DFT (r2SCAN) run on S diffusion along the Σ11 (113)[1-10] symmetric tilt grain boundary in fcc Cu (remark: this method missed its lab check) finished: substitutional S energy relative to the most stable S site there = 0.00 eV, energy of the S_Cu–V_Cu pair relative to the most stable S state there = 0.47 eV, energy penalty for S as an interstitial or interstitialcy relative to its most stable state there = 0.59 eV